Simulation summary

Crystal; Symmetry; System; Theory; Remark; Result
YScGe; P4/nmm, #129; -; HISS+SOC; -; average volume per atom 23.1 A^3/atom
Cs2MoF5; P4/mmm; +1.5% biaxial strain in the (001) plane, other dimensions held; r²SCAN; "not the ground state; without LO-TO splitting"; highest optical phonon frequency at Γ 500 1/cm
ordered CdS₀.₂₅Se₀.₂₅Te₀.₅; R3̄m, #166; at 1.5 GPa; LDA; -; D(E) averaged from about 0.2 eV below to about 0.2 eV above EF 0.281 states/eV per atom
CrC; Fm-3m; -; LDA; -; "D(E) averaged from about 0.2 eV below to about 0.2 eV above EF 1.031 states/eV per atom; Fermi velocity averaged over the Fermi surface 3.230 10⁵ m/s; largest atomic spin magnetic moment 0.000 Bohr magnetons"
Ba₂ZnSeO₆; Fm3̄m, #225; -; AM05; -; lowest zone-centre optic mode frequency (negative when imaginary) 129.8 1/cm
HgBe₃S₃Se; R3m, #160; -; PBEsol; -; average volume per atom 17.2 A^3/atom
Ba₅Sb₄O₁₅; P3̄m1, #164; -; PET-MAD-S 1.6+D3(BJ) (machine-learned potential); -; "Voigt–Reuss–Hill shear modulus 62.74 GPa; aggregate Young's modulus Y (VRH) 160.0 GPa; elastic stiffness constant C11 233.4 GPa; elastic stiffness constant C12 76.36 GPa; elastic stiffness constant C13 65.82 GPa; elastic stiffness constant C33 190.2 GPa"
ordered MgSiP₁.₅As₀.₅; C2, #5; -; r²SCAN; -; "cell length a 11.77 Å; unit-cell edge length b 5.751 Å; lattice parameter c 5.789 Å; volumetric mass density 2.638 g cm⁻³; average distance from each atom to its closest neighbor 2.337 Å; lattice parameter β (conventional cell) 118.9 degrees"
Fe6AlGaSi4; I4/mmm; +1.5% uniaxial strain along [001]; PBEsol; -; average volume per atom 10.7 A^3/atom
In₂AlN₃; P3m1, #156; -; r²SCAN; -; average volume per atom 13.8 A^3/atom
PtAl; P4/nmm; -; r²SCAN; -; "D(E) averaged from about 0.2 eV below to about 0.2 eV above EF 0.253 states/eV per atom; Fermi velocity averaged over the Fermi surface 10.76 10⁵ m/s; ħω_p (directional average) 7.572 eV; in-plane Drude plasma frequency 7.634 eV; unscreened plasma frequency along c 7.448 eV; directionally averaged resistivity–mean free path product 9.813 10⁻¹⁶ Ω m²"
Mn3Zn2Al; Cmmm; -; HSE06; -; lowest zone-centre optic mode frequency (negative when imaginary) 126.5 1/cm
CsHTe₃; P2₁, #4; -; r2SCAN+SOC; -; E_form -0.39 eV atom⁻¹
Li₂HfBr₂I₄; C2/m, #12; -; HSE06; without LO-TO splitting; highest optical phonon frequency at Γ 297 1/cm
Sn₂HfSiO₈; Imm2, #44; -; r²SCAN; -; average volume per atom 11.1 A^3/atom
RhAgCu4; P4/mmm; -; r2SCAN+SOC; -; calculated band gap 0.00 eV
RbKCdO₂; I4mm, #107; -; revTPSS; -; reciprocal of the direction-averaged inverse hole effective mass 2.074 m0
Ag₂CdGeTe₄; I4̄2m, #121; -; PET-OMAD-S (machine-learned potential); -; "elastic stiffness constant C44 21.11 GPa; maximum zone-centre vibrational frequency of the computational cell 215.3 1/cm; Poisson's ratio (Hill) 0.346; polycrystalline longitudinal sound velocity 3.293 km/s; polycrystalline shear wave velocity 1.598 km/s; Debye characteristic temperature from elastic data 169.4 K"
ordered W₀.₅Mo₀.₅Al; Pmmm, #47; -; r²SCAN; -; D(E) averaged from about 0.2 eV below to about 0.2 eV above EF 0.574 states/eV per atom
Li₂MgI₄; Cmmm, #65; with the lattice vectors of Li₂CdI₄; PBEsol; without LO-TO splitting; highest optical phonon frequency at Γ 293 1/cm
ZnCu3O4; Pm-3m; -; rVV10; -; bulk modulus B0 173 GPa
Ru₃AgNi₂; P3m1, #156; -; AM05; -; E_form 0.17 eV atom⁻¹
ordered LaSe₀.₇₅S₀.₂₅At; Cm, #8; -; LDA; -; average volume per atom 36.4 A^3/atom
ThSi2-type BaGe2; I41/amd; -; SCAN; -; D(E) averaged from about 0.2 eV below to about 0.2 eV above EF 0.369 states/eV per atom